First-principles data

With PBE+D3, we obtain for Se_{Cd}^{×} (site 1 of 3) in ordered Cd0.5Zn0.5S0.5Se0.5 (space group No. 8) (36-atom host supercell, chemical potentials taken from the elemental phases) (remark: doubtful: it includes the strain energy of another functional's geometry) a formation energy E_f of 2.77 eV.
Experimentally, O2Si (amorphous) has a mean surface energy of 0.259 J/m² (296 K, surface in air, HF solution calorimetry). With DFT-LDA, we obtain for the (100) surface of α-cristobalite O2Si (space group No. 92) (4.9 Å slab) a surface energy γ of 0.83 J m-2.
Calculations on the (11-20) surface of AuGaTe2 (space group No. 156) (8.8 Å slab) with PET-MAD-S 1.6 (machine-learned potential) yield a surface energy γ of 0.10 J m-2.
Calculations on GeSiW (space group No. 107) with GGA-PBEsol yield a θ_D^el of 526.4 K.
Calculations on the (110) surface of ordered Ge0.75Si0.25 (space group No. 12) (H-capped slab of thickness 11.4 Å) with SevenNet-l3i5 (machine-learned potential) yield a γ (relative to bulk and molecular H2) of 0.445 J m-2.
Calculations on the (11-20) surface of Pb4SnTe5 (space group No. 166) (4.5 Å slab) with GGA-PBEsol yield a surface energy γ of 0.26 J m-2.
With GGA-PBEsol, we obtain for a neutral Y vacancy in AgYO2 (space group P63/mmc) (32-atom cell) a net magnetic moment of the simulation cell (spin only) of 2.997 μB and a highest spin magnetic moment among all atomic sites of 0.258 μB.
Calculations on the (010) surface of ordered GaP0.25As0.5Sb0.25 (space group No. 8) (4.1 Å slab) with PET-OMat-S (machine-learned potential) yield a surface energy γ of 0.41 J m-2.
With GGA-PBE, we obtain for the (001) surface of AlO3Sc (space group No. 12) (11.5 Å slab) an ionisation energy of 6.45 eV.
With GGA-PBE, we obtain for the (100) surface of ClLuO3Ti (space group No. 12) (4.8 Å slab) an ionisation energy of 6.74 eV.
With r2SCAN meta-GGA, we obtain for the (11-20) surface of Hg2STe (space group R3m) (4.4 Å film) an average nearest-neighbor distance ⟨d_NN⟩ of 2.564 Å, a film thickness measured between the outermost atomic centers of 3.046 Å and a minimum distance between any two atoms of 2.481 Å.
Calculations on Fe9GdTh2 (space group No. 160) with PET-OMat-S (machine-learned potential) yield a G_H of 31.57 GPa, a Young's modulus E in the Hill approximation of 84.98 GPa, a maximum zone-centre vibrational frequency of the computational cell of 248.3 cm^-1, an enthalpy of mixing ΔH_mix from the R-3m end members ThFe3 and GdFe3 of -15.32 meV atom⁻¹, a Poisson's ratio from the Hill-averaged bulk and shear moduli of 0.346 and a polycrystalline longitudinal sound velocity of 3.664 km/s.